First-principles data

When Ni4AlAs3 (space group P-3m1) (P-3m1 order with 25% unlike pairs) is calculated with GGA-PBEsol, the volume per atom is 13.8 Å^3/atom.